Simulation summary

Within PBEsol on r2SCAN geometries, the Te recoil in antimony telluride (tetradymite structure, bonded to 3 Sb, 140-atom cell at 0 K, at r2SCAN+rVV10's lattice, kicked about 3° off [11-20], 42° from pointing at a bonded neighbour, on a line that passes 0.2 Å from the Te atom 4.3 Å ahead, one trajectory after a recoil of 8.29 eV) (remark: not checked against measurements) is found to have a potential energy over the perfect crystal's (at the trajectory's highest frame) of 5.42 eV.
Within r2SCAN molecular dynamics, the W recoil in tungsten diselenide (2H polytype, bonded to 6 Se, 150-atom cell at 0 K, at r2SCAN+rVV10's lattice, kicked about 3° off [-1010], 38° from pointing at a bonded neighbour, on a line that passes 1.6 Å from the W atom 2.9 Å ahead, one trajectory after a recoil of 42.8 eV) is found to have a potential energy over the perfect crystal's (at 9.85 fs) of 5.19 eV, a potential energy over the perfect crystal's (at 13.49 fs) of 8.98 eV, a potential energy over the perfect crystal's (at 19.48 fs) of 13.91 eV, a potential energy over the perfect crystal's (at 29.39 fs) of 15.44 eV, a potential energy over the perfect crystal's (at 41.64 fs) of 17.16 eV and a potential energy over the perfect crystal's (at 62.99 fs) of 20.69 eV.